First-principles data

The reaction Sr-O + HF → Sr-F + H-O of one molecule with one Sr-O bond in non-crystalline SrTiO3 (at one 2.59 Å bond picked as typical, with the attacked Sr bonded to 7 O, and the leaving O to 1 Ti and 3 Sr at angles of 106°, 110° and 118° to the bond, in the product) was studied in r²SCAN+rVV10 (remark: a learned potential made the glass; other bonds change too; the molecule falls apart with no barrier; the attacked bond doesn't fully break), where its distance from the attacked Sr to the leaving O equals 2.77 Å, its distance from the attacked Sr to the molecule's F equals 2.53 Å, its distance from the molecule's F to the transferred H equals 3.48 Å and its distance from the leaving O to the transferred H equals 1.01 Å.